[r²SCAN+rVV10] tetragonal Tl3InCl6 (P42/m, #84): computed least direct gap with spin-orbit coupling = 3.32 eV
[DFT-HSE06] trigonal Ba3MgRh2O9 (P-3m1, #164): computed band gap = 0.0 eV
[DFT-r2SCAN] Sr2PtGa3Al4 (P-4m2): interband ε2 (0.5 eV) = 66, interband ε2 (0.75 eV) = 38, interband ε2 (1 eV) = 23, interband ε2 (1.25 eV) = 15, interband ε2 (1.5 eV) = 13, interband ε2 (2 eV) = 25
[r²SCAN+rVV10] CsCePdS3 (P21/m): unscreened plasma energy of free electrons = 1.38 eV, least unscreened plasma energy over polarisations = 0.10 eV, lowest plasmon = 15.40 eV, interband onset = 0.35 eV, sunlight absorbed by an opaque piece = 76 %, daylight through a 10 nm film = 63 %
[r²SCAN+rVV10 shifted to the HSE06 gap] tetragonal Fr2NbIBr5 (I4mm, #107): refractive index at long wavelengths = 2.05, electronic permittivity = 4.20, refractive index at 589 nm = 1.97, birefringence at long wavelengths = 0.059, birefringence at 589 nm = 0.074, onset of direct absorption at 1 per μm = 1.56 eV
[DFT-r2SCAN] monoclinic Nb5V2Mo4 (C2/m, #12): elastic constant (C46) = -21.1 GPa
[DFT-r2SCAN] tetragonal HfFeAl5 (P4/mmm, #123): net magnetic moment = 0.0 μB/atom
[DFT-r2SCAN] tetragonal La2Rh4GeSi3 (P-4m2, #115): volume = 18 Å³/atom
[DFT-r2SCAN] orthorhombic Ag5ZnAl (Cmcm, #63): resistivity times mean free path along worst axis = 14.5 ×10⁻¹⁶ Ω m²
[DFT-r2SCAN] monoclinic NaLi3Pa2Se6 (C2/m, #12): mean electron effective mass = 5.00 m_e
[DFT-r2SCAN] Y8Ru (P-62m): log moment slope with log volume = 2.82, hydrostatic bulk modulus = 43.2 GPa
[r²SCAN shifted to the HSE06 gap] Na3Li3HgCl8 (R-3m): refractive index at 589 nm (across c) = 1.76, refractive index at 589 nm (along c) = 1.74
[r²SCAN shifted to the HSE06 gap] rhombohedral Zn4Se3S (R3m, #160): refractive index at long wavelengths = 2.42, electronic permittivity = 5.86, refractive index at 589 nm = 2.57, birefringence at long wavelengths = 0.002, birefringence at 589 nm = 0.001, onset of direct absorption at 1 per μm = 2.54 eV
[r²SCAN+rVV10] monoclinic C2H12O4S (P21/c, #14): electron density of states mass = 6.9 m_e, effective density of conduction states at 300 K = 4.5e+20 per cm³, distance to the next conduction band = 0.00 eV, hole mass = 10 m_e, hole density of states mass = 8.3 m_e, effective density of valence states at 300 K = 6e+20 per cm³
[r²SCAN+rVV10] In15SnBi4 (P4/mmm): mean Bader charge (In) = 0.09 e, mean Bader charge (Sn) = -0.17 e, mean Bader charge (Bi) = -0.29 e
[r²SCAN+U+rVV10] monoclinic RbMoCl6 (C2/c, #15): mean field temperature = 4.2 K, Curie Weiss temperature = 4.2 K, magnon bandwidth = 5.7 meV, spin wave stiffness = 4.6 meV Å², exchange stiffness = 0.01 pJ/m
[DFT-r2SCAN] rhombohedral Mg2Rh3As (R-3m, #166): nearest neighbours (Rh–As) = 2.43 Å, nearest neighbours (Mg–Rh) = 2.80 Å
[DFT-r2SCAN] La2Co3Ni (R-3m): states at the Fermi level per eV per atom of its element (La 5d) = 0.42, states at the Fermi level per eV per atom of its element (La 4f) = 0.080, states at the Fermi level per eV per atom of its element (Co 3d) = 0.50, states at the Fermi level per eV per atom of its element (Ni 3d) = 0.29
[r²SCAN+U] triclinic V6F13 (P-1, #2): magnetisation = 0.22 T
[DFT-r2SCAN] triclinic CsNa3TiO4 (P-1, #2): shear modulus = 22.4 GPa, Young's modulus = 58.1 GPa, Poisson ratio = 0.30, density = 3.50 g/cm³, hydrostatic bulk modulus = 46.5 GPa, universal anisotropy index = 0.25
[DFT-r2SCAN] NaGaHfCl6 (P-31c): r2SCAN gap without the coupling = 2.94 eV
[r²SCAN+rVV10 shifted to the HSE06 gap] tetragonal Rb2MgSnSe4 (I-42m, #121): onset of direct absorption at 1 per μm = 2.98 eV, computed onset above band gap = 0.03 eV, onset of direct absorption at 10 per μm = 3.38 eV, direct absorption at 589 nm = 0.00 per μm, efficiency of an ideal solar cell 0.5 μm thick by direct absorption = 4.7 %
[DFT-r2SCAN] orthorhombic UB2C (Pmma, #51): mean Bader basin volume (U) = 17.4 Å³, mean Bader basin volume (B) = 7.6 Å³, mean Bader basin volume (C) = 11.7 Å³
[DFT-r2SCAN] SrSbF7 (P-1): elastic constant (C24) = 2.9 GPa, elastic constant (C25) = 1.4 GPa, elastic constant (C26) = 4.0 GPa, elastic constant (C34) = -1.2 GPa, elastic constant (C35) = -7.0 GPa, elastic constant (C36) = 1.3 GPa
[DFT-r2SCAN] monoclinic La8Ir2Pt3 (C2/m, #12): formation energy = -0.9 eV/atom
[DFT-r2SCAN] cubic Cr3Ga (Pm-3n, #223): unscreened plasma energy of free electrons = 2.03 eV, lowest plasmon = 17.80 eV, sunlight absorbed by an opaque piece = 50 %, daylight through a 10 nm film = 23 %, mean interband ε2 from 800 to 2500 nm = 28
[DFT-r2SCAN] rhombohedral BiTiS2 (R-3m, #166): plasma frequency = 5.18 eV, rms Fermi velocity = 6.32 ×10⁵ m/s, resistivity times mean free path = 13.0 ×10⁻¹⁶ Ω m², lowest plasma frequency = 4.09 eV, highest plasma frequency = 5.65 eV, resistivity times mean free path along best axis = 11.5 ×10⁻¹⁶ Ω m²
[r²SCAN+rVV10] cubic Sr3ZnO (Pm-3m, #221): formation energy = -1.2 eV/atom
[DFT-r2SCAN] monoclinic Bi4B6O15 (C2/c, #15): computed band gap = 3.9 eV
[r²SCAN shifted to the HSE06 gap] orthorhombic magnesium tantalate (MgTa2O6) (Pbcn, #60): onset of direct absorption at 1 per μm = 5.95 eV, computed onset above band gap = 0.16 eV, onset of direct absorption at 10 per μm = 6.08 eV, direct absorption at 589 nm = 0.00 per μm, efficiency of an ideal solar cell 0.5 μm thick by direct absorption = 0.0 %
[DFT-r2SCAN] monoclinic Sr2Ag2F7 (C2/m, #12): mean Bader charge (Ag) = 1.02 e, mean Bader charge (Sr) = 1.72 e, mean Bader charge (F) = -0.78 e
[r²SCAN+rVV10 shifted to the HSE06 gap] triclinic Ba4Ge2Te5Se3 (P1, #1): refractive index at long wavelengths = 2.60, electronic permittivity = 6.74, refractive index at 589 nm = 2.94, birefringence at long wavelengths = 0.154, birefringence at 589 nm = 0.416, onset of direct absorption at 1 per μm = 1.69 eV